Simulation summary

Compound	Space group	Case	Functional	Remark	Result
Ga$_{3}$SeS$_{2}$	#8	2D sheet, number of layers: 2	HSE06+D3(BJ)	-	calculated minimum direct band gap 2.747 eV; direction-averaged hole mass m$_{h}$ (harmonic mean) 4.514 m₀
Mo2SSe2Te	Cm	sheet, 1 layer	HSE06+BSE	-	binding energy E$_{b}$ of the lowest-energy direct exciton 0.497 eV; lowest bright exciton energy 1.438 eV
ZrPtPd2	Cmcm	-	HSE06	doubtful: it includes the strain energy of another functional's geometry	ΔE$_{f}$ -1.1 eV per atom
(110) Y$_{5}$Te surface	#123	10.7 Å thick	r²SCAN+D3(BJ)	-	surface energy σ 1.0 J/m^2
ordered In$_{0.875}$Al$_{0.125}$As$_{0.625}$Sb$_{0.375}$	#6	neutral In antisite on the As site (site 3 of 5), 32-atom host supercell	r2SCAN	doubtful	net spin magnetic moment per cell 0.233 Bohr magnetons; maximum site-projected spin moment 0.032 Bohr magnetons
Heusler AlCo$_{2}$Hf	-	Ta-on-Hf substitution, on 1 of 8 sublattice sites	BEEF-vdW	-	D(E) averaged from about 0.4 eV below to about 0.4 eV above E$_{F}$ 0.470 states/eV per atom; degree of spin polarisation around E$_{F}$ 48.37 %; net spin magnetic moment per cell 8.985 Bohr magnetons; maximum site-projected spin moment 0.662 Bohr magnetons
rock-salt lutetium monoselenide	#225	-	HSE06	-	D(E) averaged from about 0.4 eV below to about 0.4 eV above E$_{F}$ 0.370 states/eV per atom
(110) CoIr$_{4}$ surface	#87	4.2 Å thick	PBEsol	-	net spin moment 0.3 μ_B/atom
CuNaK$_{2}$F$_{6}$ elpasolite	-	Au-on-Cu substitution, on 1 of 4 sublattice sites	PBEsol	-	calculated largest spacing between adjacent energy levels near the Fermi level 3.542 eV; calculated electronic gap between occupied and empty levels 0.000 eV
Al$_{4}$PdSi	#166	-	PBEsol	-	D(E) averaged from about 0.2 eV below to about 0.2 eV above E$_{F}$ 0.319 states/eV per atom
(100) In$_{2}$Au$_{3}$Pt surface	#12	6.3 Å thick	LDA	-	work function 4.6 eV
(11-20) Ni$_{4}$LaCaGe$_{2}$ surface	#187	4.1 Å thick	r²SCAN+rVV10	-	D(E) averaged from about 0.2 eV below to about 0.2 eV above E$_{F}$ 0.834 states/eV per atom